{"compound": "La on Si's site with added H near the interface of nitrided SiO2 on the polar faces of 4H-SiC", "system": "interface 1 of nitrided SiO2 on Si-face 4H-SiC (0001), 2.9 Å into the 4H-SiC", "method": "r²SCAN", "remark": "one site in one model; one charge is only metastable; not checked against measurements", "transition level above valence band of 4H-SiC (-1/-2) [eV]": 2.73}